DFT results

| Formula | System | Method | Remark | Segregation energy referenced to the identical defect in bulk TiSi2 (negative values favor segregation) [eV] |
|---|---|---|---|---|
| diffusion of the pair of substitutional B and a vacancy on Si sites along the (131) twin boundary in C54 TiSi2 | taking a as the shortest and c as the longest cell axis | RPBE | not checked against measurements | -1.56 |